Computed values

formula, case, method, Hirshfeld charge on the Ti atom [e], least positive Hirshfeld charge on one Cl atom [e], most positive Hirshfeld charge on one Cl atom [e], Hirshfeld spin population on the Ti atom, Hirshfeld spin population on each Cl atom
gaseous TiCl3(dmae)⁺, "doublet, rearranged, cation of: trichloro(2-dimethylaminoethoxo)titanium", ωB97X-D3(BJ), 0.49, -0.13, -0.08, 0.00, 0.00